DFT results

| compound | space group | case | functional | remark | result |
|---|---|---|---|---|---|
| baddeleyite-type HfO2 | - | hydrogen interstitial defect next to tantalum replacing hafnium (H_{i}–Ta_{Hf}), charge -1, spin 1/2, about C1 symmetry, nucleus: Hf with 7 O at 2.06 to 2.23 Å, 3.95 Å from the atom with the most spin | HSE06 hybrid DFT | - | Voronoi spin population of the atom 0.004 electrons; d-projected spin magnetization within the atom's PAW sphere 0.003 electrons |
| diamond-cubic Ge | - | sulfur-vacancy complex (V_{Ge}–S_{Ge}), at the measured lattice, charge +1, spin 1/2, about Cs symmetry, nucleus: Ge with 4 Ge at 2.45 to 2.46 Å, 4.16 Å from the atom with the most spin | r2SCAN on HSE06 geometries | probably depends on the cell's size; sensitive to the k-mesh | Voronoi spin population of the atom 0.034 electrons |
| monoclinic ZrO2 | - | iridium replacing zirconium (Ir_{Zr}), charge +1, spin 1, about C1 symmetry, nucleus: Zr with 7 O at 2.04 to 2.39 Å, 3.37 Å from the atom with the most spin | PBEsol on HSE06 geometries | the ground state is unsure | Voronoi spin population of the atom 0.005 electrons |
| 4H-SiC | P63mc | P on Si's site next to interstitial F, 4H polytype, charge +1, spin 1/2, on the quasi-cubic site of Si, about C1 symmetry, nucleus: C with 1 P at 1.77 Å, 2 Si at 1.83 to 1.90 Å and 1 F at 2.02 Å, with the most spin | r2SCAN on HSE06 geometries | this charge is never the stable one | Voronoi spin population of the atom 0.679 electrons |
| HfSiO4 | I41/amd | P on Si's site next to Ti on Hf's site, charge 0, spin 1/2, about C2v symmetry, nucleus: O with 1 Si at 1.62 Å, 1 Hf at 2.10 Å and 1 Ti at 2.14 Å, 2.14 Å from the atom with the most spin, mean of 2 alike | r2SCAN on HSE06 geometries | - | Voronoi spin population of the atom 0.008 electrons |
| diamond cubic Si | - | substitutional sulfur next to substitutional gold (S_{Si}–Au_{Si}), charge +1, spin 1, about C3v symmetry, nucleus: Si with 4 Si at 2.33 to 2.36 Å, 3.81 Å from the atom with the most spin, mean of 3 alike | PBEsol on HSE06 geometries | the ground state is unsure | Voronoi spin population of the atom 0.011 electrons |
| zinc-blende SiGe | F-43m | Ga on Si's site next to a vacancy of Si, an ordered alloy, charge 0, spin 1/2, about C1 symmetry, nucleus: Ga with 4 Ge at 2.42 to 2.56 Å, part of the defect, 4.38 Å from the atom with the most spin | HSE06 hybrid DFT | - | Voronoi spin population of the atom 0.000 electrons; site-projected net spin of s character (PAW sphere) -0.001 electrons; p-orbital spin population in the atom's PAW sphere 0.001 electrons; d-projected spin magnetization within the atom's PAW sphere 0.001 electrons |
| hexagonal La2O3 | - | yttrium replacing lanthanum next to germanium replacing lanthanum (Y_{La}–Ge_{La}), charge 0, spin 1/2, about Cs symmetry, nucleus: La with 7 O at 2.38 to 2.78 Å, 3.93 Å from the atom with the most spin, mean of 2 alike | PBEsol on HSE06 geometries | this charge is never the stable one | Voronoi spin population of the atom 0.008 electrons |
| alpha-Al2O3 | R-3c | Ir on Al's site, charge -3, spin 1/2, about C1 symmetry, nucleus: Al with 3 O at 1.79 to 1.81 Å, 2.34 Å from the atom with the most spin | r2SCAN on HSE06 geometries | this charge is never the stable one | Voronoi spin population of the atom -0.006 electrons |
| zinc-blende GaP | F-43m, cubic | antisite phosphorus on the gallium sublattice (P_{Ga}), charge +1, spin 1/2, about C3v symmetry, nucleus: Ga with 4 P at 2.34 to 2.39 Å, 6.14 Å from the atom with the most spin, mean of 3 alike | r2SCAN on HSE06 geometries | - | Voronoi spin population of the atom 0.013 electrons |
| rutile (TiO2) | - | silver replacing titanium (Ag_{Ti}), charge 0, spin 1/2, about D2h symmetry, nucleus: Ti with 6 O at 1.92 to 2.02 Å, 2.97 Å from the atom with the most spin, mean of 2 alike | HSE06 hybrid DFT | this charge is never the stable one | Voronoi spin population of the atom 0.008 electrons; d-projected spin magnetization within the atom's PAW sphere 0.008 electrons |
| zircon-type ZrSiO4 | - | hydrogen interstitial defect next to aluminum replacing silicon (H_{i}–Al_{Si}), charge +1, spin 1/2, about C1 symmetry, nucleus: Si with 4 O at 1.62 to 1.63 Å, 3.44 Å from the atom with the most spin | r2SCAN on HSE06 geometries | - | Voronoi spin population of the atom -0.001 electrons |